First-principles data

| crystal | space group | method | result |
|---|---|---|---|
| hexagonal Cr2FeN | P6_3/mmc | PBEsol+SOC | density of states within about 0.2 eV of the Fermi energy 0.975 states/eV per atom |
| Sr2CN2Cl2 | P-3m1 | HSE06 hybrid DFT | CBM effective mass 0.75 m_e |